{"formula": "amorphous InGaZnO4", "case": "O atom (bonded to 2 In and 1 Ga; 2.89 Å from the defect) at an O vacancy holding one H (charge +1; as H on metal; the missing O was bonded to 2 Ga and 1 Zn; nearest metals Ga at 1.8 Å, Zn at 2.0 Å, Ga at 2.8 Å, In at 2.9 Å and In at 3.4 Å)", "xc": "DFT-r2SCAN", "remark": "such values missed their lab check; a learned potential made the glass; includes a lasting rearrangement of the glass", "quadrupole coupling C_Q of ¹⁷O [MHz]": -5.21, "field-gradient asymmetry η": 0.73}